{"formula": "monoclinic Ag2ZnGeTeS3", "sg": "Cm", "xc": "r²SCAN+rVV10", "shear modulus [GPa]": 18, "Young's modulus [GPa]": 49}
{"formula": "NbGaGe", "sg": "Cmcm", "case": "(010) surface", "xc": "r²SCAN+rVV10", "work function [eV]": 4.29}
{"formula": "MgO (magnesium monoxide)", "case": "H interstitial", "xc": "derived from HSE06, and from the study of a defect (r²SCAN, against HSE06's band edges)", "formation energy of H⁺ at hydrogen's donor level [eV]": 4.23}
{"formula": "Cs4CaBr6", "sg": "R-3c", "xc": "r²SCAN+rVV10", "density [g/cm³]": 3.86, "energy above competing phases [meV/atom]": 2, "cohesive energy [eV/atom]": 3.44}